Ba2LaBO5 (I4/mcm); r2SCAN+U ΔSCF, scaled to measurement (remark: in a strongly distorted host); estimated energy of Ce³⁺'s lowest 4f-5d absorption: 2.90 eV
Ag2 Mg1 S6 Se2 Sn3 (R-3m), (01-12) surface plane; DFT-r2SCAN (remark: may be polar); surface energy: 0.5 J/m2
K9 Sb7 Sc6 Se24 (C2/m); DFT-HSE06; calculated band gap: 1.2 eV
Be2 Po1 Te1 (P3m1); HSE06 with spin-orbit coupling; calculated band gap: 1.8 eV
WIr3 (Pmmn); DFT-r2SCAN; bulk modulus: 377 GPa
zinc carbodiimide (I-42d); r2SCAN+rVV10; shear modulus: 23 GPa; Young's modulus: 64 GPa
Ge1 Mo1 O4 (P21212), (101) surface plane; r2SCAN+U; surface energy: 0.9 J/m2
Al1 As1 Ge13 Hf6 O42 (P1); DFT-r2SCAN; energy of formation: -2.4 eV/atom
Nb4 Rh17 Te4 (Cm); DFT-r2SCAN; density: 10.20 g/cm³; energy above competing phases: 17 meV/atom; cohesive energy: 5.61 eV/atom; states at Fermi level: 0.57 per eV per atom
Cu2SiTe3 (Cc); r2SCAN+rVV10; energy of formation: -0.1 eV/atom
Co2 Si5 (P-3m1); DFT-r2SCAN; energy of formation: -0.3 eV/atom
CsV8MoSn6Sb5 (Cmmm); r2SCAN+rVV10; bulk modulus: 52 GPa
Nb2 Pd1 S6 (C2/m); r2SCAN+rVV10; barrier to sliding: 5.44 meV/Å²; barrier to sliding, at the harder gap if there are two: 5.44 meV/Å²
C6 Ga3 Hf9 In1 Sb1 Zr1 (P3m1); DFT-PBEsol; energy of formation: -0.8 eV/atom
Th1 Zr2 (P6/mmm), (10-12) surface plane; DFT-r2SCAN; surface energy: 1.6 J/m2
Al2 Cu1 Li1 S3 Se2 Zn1 (C2221); DFT-HSE06; energy of formation: -1.1 eV/atom